Crystal; Space group; Theory; Remark; V/N [Å³/atom]
TaWIr3Co3; Amm2; MACE-MPA-0 (machine-learned potential); -; 13.6
Al5Fe4Ir; P4/mmm; r²SCAN; doubtful: it relaxed to a cell whose proportions differ from the given one's by over 8%; 12.6
Mn2Ni4Zn3; C2/m; GGA-PBEsol; -; 11.6
Ag5Pt4; I4/mmm; GGA-PBEsol; -; 15.8
GaMn2Mo; Fm-3m; GGA-PBEsol; -; 12.5
Ge3Se5O; P1; GGA-PBEsol; -; 24.4
CdMg5S6; C2/m; r²SCAN; -; 18.1
Fe4Pd4Ni; I4/mmm; PET-OMat-S (machine-learned potential); -; 13.5